Computed values

SiOCH, modeled as methylated amorphous SiO2 with 2.8 Si-CH3 and 1.4 OH per nm², reaction O-H* + PH3 → O-PH2* + H2, 1.45 nm² cell by optB88-vdW//r2SCAN+rVV10 (remark: r2SCAN+rVV10 missed its lab check on barriers; one patch of a glass that a learned potential made; the slab may have a lower form) → activation barrier from the adsorbed state 2.97 eV, E_TS relative to the separated reactants 2.46 eV
H-covered Si(001)-2×1, strained by −1.5% in its plane, reaction H* + H* → H2(g) (recombinative desorption) at neighbouring atoms of two dimers in one row (Si-H and Si-H), 2.29 nm² cell by RPBE//r2SCAN+rVV10 (remark: r2SCAN+rVV10 missed its lab check on barriers) → activation energy 2.12 eV, barrier for the back reaction of the adsorbed products -0.01 eV, effective energy barrier including the desorption step (largest climb from any state to any later state) 2.13 eV
Si(001)-(2×1):Cl, reaction GeH4(g) + Cl* → GeH3* + HCl(g) (exchange with a surface group; the two bonds swap partners) at a surface Ge atom next to Si, 2.36 nm² cell by ωB97M-V//r2SCAN+rVV10 (remark: not checked against measurements) → activation energy from the adsorbed state 1.60 eV, E_TS relative to separated reactants 1.44 eV, barrier for the back reaction of the adsorbed products 1.33 eV